Simulation summary

the reaction RhO(Cp)* → Rh(Cp)* + O* on Rh(100) / optB88-vdW//rev-vdW-DF2 (remark: this method puts whole depositions too far uphill; a bond is so stretched that an adsorbate may be little more than its pieces) / ΔEr (each adsorbed species calculated separately): -0.03 eV
Ru atom at an interstitial site inside a suspended 2H-WS2 monolayer / dielectric-dependent range-separated hybrid r2SCAN (remark: the same atoms are lower as another defect; its charges may be different centres; a charge is only barely stable; such values missed their lab check) / (0/−1) thermodynamic transition level above the valence band edge: 2.85 eV / (0/−1) thermodynamic transition level below the conduction band edge: 0.08 eV / defect level ε(0/-1) with respect to the vacuum level: -3.58 eV
amorphous InGaO_x (In/Ga = 1/1), O atom (bonded to 2 In and 2 Ga; to 2 In and 1 Ga without the defect; 2.83 Å from the defect) at an O vacancy with one H 2.4 Å away (charge -1; as H on metal; the missing O was bonded to 1 In and 2 Ga; the metals nearest to the vacant site are Ga at 1.3 Å, In at 1.9 Å, Ga at 2.2 Å, Ga at 3.6 Å and In at 3.6 Å) / r²SCAN (remark: such values missed their lab check; a learned potential made the glass; metals trap two of the electrons, and in HSE06 such forms are almost never as stable as charge +1) / C_Q(¹⁷O): 4.29 MHz / electric field gradient asymmetry parameter: 0.34
gallium nitride, (Sn_Ga–Fe_Ga) defect complex, charge 0, spin 2, about Cs symmetry, nucleus: Ga with 4 N at 1.92 to 1.96 Å, 3.26 Å from the atom with the most spin, mean of 2 alike / r2SCAN on HSE06 geometries / e²qQ/h for ⁶⁹Ga: 6.19 MHz / spin-up minus spin-down electron count in the atom's Voronoi cell: 0.004 electrons